Calculated properties

Compound	Space group	Case	Functional	Remark	Result
diamond cubic silicon	Fd-3m, no. 227	Zn–Si defect pair (Zn$_\text{Si}$–Si$_\text{i}$)	HSE06	Zn_Si–Si_i(0) has rearranged away from the named sites; shallow levels aren't counted	lowest stable charge state 0 e
GaAl$_7$O$_{12}$	R-3, no. 148	O monovacancy (VO), 18f site, fractional coordinates 0.0, 0.16, 0.25	DD-RSH-CAM	further charges may be stable	ZPL energy for hole capture by the +1 charge state 4.78 eV; Franck–Condon shift for hole capture at charge +1 1.57 eV; mean phonon energy E$_{ph}$ for capture of a hole by the +1 charge state 72 meV; lower limit of the Huang-Rhys parameter for hole capture at q = +1 22.0; classical barrier for nonradiative hole capture in charge state +1 1.64 eV; PL peak position for radiative hole capture by the +1 charge state 3.21 eV
NiZrSnS$_3$	P2$_1$/m, no. 11	-	r2SCAN+rVV10	-	E$_{exf}$ 26.4 meV/Å²; E$_{exf}$ per atom 81 meV/atom; monolayer E$_{vac}$ − E$_{VBM}$ 4.75 eV
LiMg$_2$RuH$_7$	P6$_3$/mmc, no. 194	Li interstitial (Li$_\text{i}$)	r2SCAN with HSE06 band edges	-	unpaired electron number in the q = +1 state 0.00; unpaired electron number in the q = 0 state 1
Mo2Se3S	P3m1	Se vacancy, site 1a at 0 0 0.62	r2SCAN+rVV10 with HSE06 band edges	further charges may be stable	unpaired electron number in the q = 0 state 0.00; unpaired electron number in the q = -1 state 1
RbAg3S2	C2/m	Dy on Ag's site, site 4i at 0.4 0 0.35	HSE06	further charges may be stable; 4f levels left out	(+1/+2) defect level above the top of the valence band 1.06 eV; (+1/+2) defect level below the bottom of the conduction band 0.08 eV; (0/+1) defect level above the top of the valence band 1.12 eV; (0/+1) defect level below the bottom of the conduction band 0.02 eV
2H-aluminum nitride	-	B–vacancy defect pair (BAl–VAl)	HSE06	B_Al–v_Al can rearrange into a lower defect	(0/+1) defect level above the top of the valence band 1.09 eV; (0/+1) defect level below the bottom of the conduction band 4.51 eV; (-1/0) defect level above the top of the valence band 2.01 eV; (-1/0) defect level below the bottom of the conduction band 3.59 eV; (-2/-1) defect level above the top of the valence band 2.49 eV; (-2/-1) defect level below the bottom of the conduction band 3.11 eV
Ag0.375Cu0.625InSe2	I-42d	random alloy	r2SCAN+rVV10	-	average Ag–Se bond length 2.62 Å; average Cu–Se bond length 2.42 Å
Mg$_4$MnO$_5$ (31-2) surface	C2/m, no. 12	Mg$_4$MnO$_5$ termination above Mg$_4$MnO$_5$	r2SCAN+U	-	local magnetic moment of the topmost Mn atoms 4.20 Bohr magnetons
CaAgP	P-62m	Si on P's site, site 1a at 0 0 0	HSE06	-	(-1/0) defect level above the top of the valence band 0.02 eV; (-1/0) defect level below the bottom of the conduction band 0.13 eV
(In$_x$Sc$_{1-x}$)$_2$O$_3$ (x = 0.375)	Ia-3, no. 206	substitutionally disordered alloy	HSE06	-	computed band gap with SOC 4.65 eV
Sc$_3$Rh$_5$B$_2$ (210) surface	P4/mbm, no. 127	Sc termination above Sc$_3$Rh$_3$ and, on the other side, Rh$_2$B$_2$ termination above Rh	r2SCAN	-	mean surface excess energy per unit area 2.26 J/m^2; average tensile surface stress (τ$_{11}$ + τ$_{22}$)/2 1.4 N/m
V2SiO4	Pnma	(110) surface, ending in 2 O over SiO, from the bulk band edges	r2SCAN+U	-	IP 4.76 eV
Mn3Nb(PO4)6	R3	(10-11) surface, ending in O (out of 3 O) over Mn, P (out of PO) and O	r2SCAN	The work function lies outside the usual range, so it may be wrong	WF 6.81 eV
Pr$_2$TiO$_5$ (110) surface	Pnma, no. 62	a half layer of O termination above Pr, Pr, Ti, 3 O, 3 O, Ti, Pr, Pr, 4 O and Pr	r2SCAN	-	vertical relaxation of surface oxygen (negative towards the centre of the slab) -0.15 Å
MnGe	P213	neutral Ge vacancy, Ge-rich	r2SCAN	-	energy of formation with atoms fixed at their unrelaxed positions 0.98 eV; net moment change 0.6 Bohr magnetons
Sc3AlO	Pm-3m	(111) surface, ending in Sc3Al over O	r2SCAN	-	WF 3.84 eV
MoS2	-	Si migration by the interstitial mechanism, bulk 2H, charge 0	CCSD(T) embedded in RPA+	HSE06's gap at that k-point is only 0.21 eV in one structure, and the RPA is unsure at small gaps; The program warned of excitonic_instability and gap_may_close; The region's orbitals weren't clearly set apart from the rest in both structures, so the two regions may not be alike; The program warned of embedding_orbital_count_uncertain, excitonic_instability and gap_may_close; this method missed its lab check	hopping barrier within the (0 0 1) plane 0.93 eV
rutile (titanium dioxide)	-	Li interstitial (Li$_\text{i}$)	HSE06	further charges may be stable	(0/+1) defect level above the top of the valence band 3.16 eV; (0/+1) defect level below the bottom of the conduction band 0.24 eV
FePO4	Cmcm	(111) surface, ending in half a plane of Fe over O, from the bulk band edges	r2SCAN+U	-	conduction band minimum below the vacuum level 6.37 eV
CaAgF3	Pnma	(001) surface, ending in 2 F over F, from the bulk band edges	r2SCAN	-	IP 6.22 eV
Ni2.25Co0.75B	Pnma	random alloy	r2SCAN	-	heat of formation -0.19 eV per atom
L12 lanthanum tristannide (111) surface	-	LaSn$_3$ termination above LaSn$_3$	r2SCAN	-	vertical relaxation of surface lanthanum (negative towards the centre of the slab) -0.15 Å; vertical relaxation of surface tin (negative towards the centre of the slab) 0.02 Å
Sr2SnSbAs	P21/m	(100) surface, ending in SnSb over Sr	r2SCAN+rVV10	-	E$_{surf}$ 0.40 J/m^2
monoclinic erbium oxyhydroxide (100) surface	-	H termination above 2 O	r2SCAN	4f levels left out	offset of the empty surface band minimum below the bulk CBM 0.31 eV; mean in-plane tensile surface stress 1.7 N/m
Ni$_2$Si$_{0.5}$Fe$_{0.5}$O$_4$	Fd-3m, no. 227	substitutionally disordered alloy	r2SCAN+U	-	heat of formation -1.68 eV per atom
monoclinic HfO2	P21/c	vacancy of Hf next to interstitial H	HSE06	the host may rearrange around v_Hf–H_i(+1); the host may rearrange around v_Hf(0)	association energy ((V$_\text{Hf}$–H$_\text{i}$)[+1] formed from V$_\text{Hf}$[0] + H$_\text{i}$[+1], isolated defects minus complex) 0.85 eV
AgIn2PSe2	I-4m2	In vacancy	HSE06	further charges may be stable	(-1/+1) defect level above the top of the valence band 0.63 eV; (-1/+1) defect level below the bottom of the conduction band 0.23 eV; (-2/-1) defect level above the top of the valence band 0.81 eV; (-2/-1) defect level below the bottom of the conduction band 0.04 eV
Li$_2$In$_2$SiSe$_6$	Cc, no. 9	Se monovacancy (VSe), 4a (0.2, 0.26, 0.06)	HSE06	further charges may be stable	(0/+2) defect level above the top of the valence band 0.90 eV; (0/+2) defect level below the bottom of the conduction band 1.55 eV
BaGa2Si2O8	C2/c	Cr on Ga's site, site 8f at 0.13 0.43 0.89, in the growth that favours it most	r2SCAN with HSE06 band edges	-	ΔH$_f$ (E$_F$ = E$_{VBM}$ + E$_g$/2) 1.15 eV
CaVAsO$_6$	P-31c, no. 163	O monovacancy (v$_\text{O}$)	r2SCAN with HSE06 band edges	further charges may be stable; By its imaginary polar vibration the perfect crystal would distort at 0 K, and these numbers are for the undistorted form	free-to-bound emission linewidth at 300 K (hole capture in charge state +1) 0.56 eV
α-Al2O3	R-3c	Mg on Al's site next to a vacancy of Al	PBE0	Mg_Al–v_Al(-4) may not be converged; Mg_Al–v_Al can rearrange into a lower defect	(-4/-3) defect level above the top of the valence band 3.11 eV